First-principles data

Crystal; Space group; System; Theory; Remark; Result
copper; Fm-3m; cleavage on the (210) plane, fracture between adjacent planes of atoms initially 0.80 Å apart; r²SCAN; not checked against measurements; "ideal work of separation to form two surfaces relaxed with (1×1) periodicity 3.81 J/m²; rigid decohesion energy (sum over both surfaces, no relaxation) 3.94 J/m²; ideal cleavage strength (rigid separation) 22.9 GPa; separation δ at maximum traction 0.6 Å; rigid separation energy per cut bond 0.35 eV"
cadmium telluride; F-43m; cleavage on the (111) plane, interlayer spacing 2.84 Å at the cut, Cd termination on one face and Te on the other; HSE06 on r2SCAN geometries; "not checked against measurements; may depend on the slab's thickness"; ideal work of separation to form two surfaces relaxed with (1×1) periodicity 1.501 J/m²
aluminum; Fm-3m; cleavage through a sheet of Te on Al sites in the (111) plane, 3.63 Te atoms/nm² (1 per 4 primitive surface cells), charge-neutral supercell, cleaved between atomic layers 2.30 Å apart; RPBE on rescaled r2SCAN geometries; "not checked against measurements; the guests' form in the crystal is probably only metastable"; Griffith work of fracture after relaxation (both fracture surfaces together) 0.275 J/m²
TiSi2; Fddd; cleavage on the (101) plane, C54 structure, axes b < a < c, cut between atomic planes 1.03 Å apart, with Si outermost on both sides; r2SCAN+rVV10 on r2SCAN geometries; not checked against measurements; "ideal work of separation to form two surfaces relaxed with (1×1) periodicity 4.48 J/m²; rigid decohesion energy (sum over both surfaces, no relaxation) 4.75 J/m²; maximum traction under rigid separation (estimated at the r2SCAN peak-traction opening) 32.7 GPa"